{"formula": "CaAgI3", "sg": "R-3", "xc": "r²SCAN with the gap of HSE06, with independent particles", "film's extinction coefficient k at 193 nm": 1.41, "film's refractive index n at 193 nm": 2.31}
{"formula": "DyLuNi3OP3", "sg": "P4/nmm", "xc": "r²SCAN, with independent particles", "film's extinction coefficient k at 193 nm": 1.35, "film's refractive index n at 193 nm": 2.26}
{"formula": "MoO6Pb3", "sg": "C2/c", "xc": "r²SCAN with the gap of HSE06, with independent particles", "film's extinction coefficient k at 193 nm": 1.30, "film's refractive index n at 193 nm": 2.17}
{"formula": "Cu3GeS4", "sg": "I-42m", "xc": "r²SCAN+rVV10, with independent particles", "film's extinction coefficient k at 193 nm": 1.54, "film's refractive index n at 193 nm": 2.23}
{"formula": "BiLa6S7", "sg": "R3", "xc": "r²SCAN, with independent particles", "film's extinction coefficient k at 193 nm": 2.06, "film's refractive index n at 193 nm": 2.06, "thickness for an optical density of 3 at 193 nm [nm]": 51}
{"formula": "LuO6TaTi", "sg": "P21/c", "xc": "r²SCAN with the gap of HSE06, with independent particles", "film's extinction coefficient k at 193 nm": 0.98, "film's refractive index n at 193 nm": 2.83}
{"formula": "Ba3MoN3", "sg": "P63/m", "xc": "r²SCAN, with independent particles", "film's extinction coefficient k at 193 nm": 1.24, "film's refractive index n at 193 nm": 1.76}
{"formula": "B4CaOs4", "sg": "P42/n", "xc": "r²SCAN, with independent particles", "film's extinction coefficient k at 193 nm": 2.02, "film's refractive index n at 193 nm": 1.89, "thickness for an optical density of 3 at 193 nm [nm]": 53}
{"formula": "Pt6Sn2B", "sg": "Fm-3m", "xc": "r²SCAN, with independent particles", "film's extinction coefficient k at 193 nm": 2.09, "film's refractive index n at 193 nm": 1.86}
{"formula": "zircon-type ScVO4", "sg": "I41/amd", "xc": "r²SCAN+U with the gap of HSE06, with independent particles", "film's extinction coefficient k at 193 nm": 1.04, "film's refractive index n at 193 nm": 2.53}
{"formula": "GaO6Pb2Sb", "sg": "R3", "xc": "r²SCAN with the gap of HSE06, with independent particles", "film's extinction coefficient k at 193 nm": 1.22, "film's refractive index n at 193 nm": 1.90}
{"formula": "BLaPt2", "sg": "P6222", "xc": "r²SCAN, with independent particles", "film's extinction coefficient k at 193 nm": 2.05, "film's refractive index n at 193 nm": 1.62, "thickness for an optical density of 3 at 193 nm [nm]": 53}
{"formula": "F4Gd4LaO8Te2Y3", "sg": "P4mm", "xc": "r²SCAN with the gap of HSE06, with independent particles", "film's extinction coefficient k at 193 nm": 1.08, "film's refractive index n at 193 nm": 2.20}
{"formula": "Mg19N18Zn8", "sg": "P31m", "xc": "r²SCAN with the gap of HSE06, with independent particles", "film's extinction coefficient k at 193 nm": 1.40, "film's refractive index n at 193 nm": 1.98}
{"formula": "Ba2Re6S11", "sg": "R-3c", "xc": "r²SCAN with the gap of HSE06, with independent particles", "film's extinction coefficient k at 193 nm": 2.10, "film's refractive index n at 193 nm": 2.37}
{"formula": "CdIn7Ga2ON9", "sg": "P1", "xc": "r²SCAN with the gap of HSE06, with independent particles", "film's extinction coefficient k at 193 nm": 1.18, "film's refractive index n at 193 nm": 2.21}
{"formula": "CuPt7", "sg": "Fm-3m", "xc": "r²SCAN, with independent particles", "film's extinction coefficient k at 193 nm": 1.23, "film's refractive index n at 193 nm": 1.42}
{"formula": "Mo3N4", "sg": "P63/m", "xc": "r²SCAN, with independent particles", "film's extinction coefficient k at 193 nm": 2.02, "film's refractive index n at 193 nm": 2.28}
{"formula": "FeIr2", "sg": "Immm", "xc": "r²SCAN, with independent particles", "film's extinction coefficient k at 193 nm": 2.02, "film's refractive index n at 193 nm": 1.06, "thickness for an optical density of 3 at 193 nm [nm]": 56}
{"formula": "RuB3", "sg": "P-6m2", "xc": "r²SCAN, with independent particles", "film's extinction coefficient k at 193 nm": 1.42, "film's refractive index n at 193 nm": 1.95, "thickness for an optical density of 3 at 193 nm [nm]": 74}
{"formula": "Bi2Hf4IrNb", "sg": "I4/mcm", "xc": "r²SCAN, with independent particles", "film's extinction coefficient k at 193 nm": 2.61, "film's refractive index n at 193 nm": 1.97, "thickness for an optical density of 3 at 193 nm [nm]": 40}
{"formula": "B2TaTi", "sg": "I41md", "xc": "r²SCAN, with independent particles", "film's extinction coefficient k at 193 nm": 2.10, "film's refractive index n at 193 nm": 2.14, "thickness for an optical density of 3 at 193 nm [nm]": 50}
{"formula": "H12IrNaRuY2", "sg": "R3m", "xc": "r²SCAN with the gap of HSE06, with independent particles", "film's extinction coefficient k at 193 nm": 0.99, "film's refractive index n at 193 nm": 3.11}
{"formula": "CaGe2HfS6", "sg": "R3", "xc": "r²SCAN with the gap of HSE06, with independent particles", "film's extinction coefficient k at 193 nm": 1.27, "film's refractive index n at 193 nm": 2.70}
{"formula": "SiSn2Ta5", "sg": "I4/mcm", "xc": "r²SCAN, with independent particles", "film's extinction coefficient k at 193 nm": 1.97, "film's refractive index n at 193 nm": 2.19, "thickness for an optical density of 3 at 193 nm [nm]": 53}
{"formula": "Hf3N6W", "sg": "Ia-3", "xc": "r²SCAN with the gap of HSE06, with independent particles", "film's extinction coefficient k at 193 nm": 1.48, "film's refractive index n at 193 nm": 2.26}
{"formula": "barium hafnium sulfide", "sg": "R-3", "xc": "r²SCAN with the gap of HSE06, with independent particles", "film's extinction coefficient k at 193 nm": 1.29, "film's refractive index n at 193 nm": 2.56}
{"formula": "O8TaV3", "sg": "Immm", "xc": "r²SCAN+U with the gap of HSE06, with independent particles", "film's extinction coefficient k at 193 nm": 1.01, "film's refractive index n at 193 nm": 2.20}
{"formula": "CHf3N", "sg": "Fddd", "xc": "r²SCAN, with independent particles", "film's extinction coefficient k at 193 nm": 1.49, "film's refractive index n at 193 nm": 2.26}
{"formula": "Au2SnY", "sg": "Fm-3m", "xc": "r²SCAN, with independent particles", "film's extinction coefficient k at 193 nm": 1.81, "film's refractive index n at 193 nm": 1.40, "thickness for an optical density of 3 at 193 nm [nm]": 60}
{"formula": "B4Ir3Sc", "sg": "P63/m", "xc": "r²SCAN, with independent particles", "film's extinction coefficient k at 193 nm": 2.13, "film's refractive index n at 193 nm": 2.07, "thickness for an optical density of 3 at 193 nm [nm]": 49}
{"formula": "InO6Sb3", "sg": "P21", "xc": "r²SCAN+rVV10 with the gap of HSE06, with independent particles", "film's extinction coefficient k at 193 nm": 1.11, "film's refractive index n at 193 nm": 2.15}